DFT results

fourth transition state in the aqueous cleavage of the Si-O bond of Si(NH2)(OH)2-OSiH3 (a cluster model of silicon oxynitride) by HO2⁻ (keeping its O-O bond), 3 further explicit waters, etchant at 1 mol/L, associative path; at this point: Si-O breaks / B3LYP-D4/C-PCM / distance between the central Si and the leaving O 2.517 angstrom / imaginary frequency (absolute value) 115 cm^-1
second intermediate in the aqueous cleavage of the Si-O bond of Si(CF3)(OH)2-OSiH3 (a cluster model of a low-k film or a silane's monolayer) by HF with H3O⁺, 3 further explicit waters, etchant at 1 mol/L, its parts already together, associative path; at this point: adduct / B3LYP-D4/C-PCM / distance between the central Si and the leaving O 1.855 angstrom / new Si–F bond length 1.683 angstrom / bond angle between the newly attached and departing groups 179 deg
transition state no. 3 in the aqueous reaction of the fluorine anion F⁻ that cleaves the Si-O bond of Si(OSiH3)F2-OSiH3, a SiO2 cluster model, 2 further explicit waters, etchant at 1 mol/L, associative path; at this point: 2 H transfers / B3LYP-D4/C-PCM / distance between the central Si and the leaving O 1.846 angstrom / imaginary frequency (absolute value) 673 cm^-1
second transition state in the aqueous cleavage of the Si-O bond of SiH(SiH3)2-OH (a cluster model of silicon) by acid hydrolysis with H3O⁺, 3 further explicit waters, etchant at 1 mol/L, associative path; at this point: Si-O breaks and H transfer / B3LYP-D4/C-PCM / distance between the central Si and the leaving O 2.383 angstrom / imaginary frequency (absolute value) 370 cm^-1
second intermediate in the aqueous cleavage of the Si-O bond of Si(CH3)2-O in the ring Si(CH3)2O(SiH2O) (a cluster model of a low-k organosilicate) by H3PO4, 3 further explicit waters, etchant at 1 mol/L, associative path; at this point: adduct / B3LYP-D4/C-PCM / distance between the central Si and the leaving O 1.842 angstrom
TS1 for Si–O bond cleavage in Si(OH)F2-OSiH3 (SiO2 cluster model) by aqueous OH⁻, 6 further explicit waters, etchant at 1 mol/L, associative path; at this point: Si-O forms / B3LYP-D4/C-PCM / distance between the central Si and the leaving O 1.648 angstrom / imaginary frequency (absolute value) 115 cm^-1 / forming Si–O bond distance 2.174 angstrom / attack angle relative to the bond to the leaving group 81 deg
initial intermediate in aqueous-phase Si–O bond breaking by H3PO4 in the Si(OH)2F–OSi(OH)3 cluster model of SiO2, no further explicit waters, etchant at 1 mol/L, associative path; at this point: adduct / B3LYP-D4/C-PCM / distance between the central Si and the leaving O 1.645 angstrom
first intermediate in the aqueous cleavage of the Si-O bond of Si(CH2CH2CF3)(OH)2-OSiH3 (a cluster model of a low-k film or a silane's monolayer) by HF, 3 further explicit waters, etchant at 1 mol/L, associative path; at this point: adduct / B3LYP-D4/C-PCM / distance between the central Si and the leaving O 1.808 angstrom / new Si–F bond length 1.764 angstrom / bond angle between the newly attached and departing groups 174 deg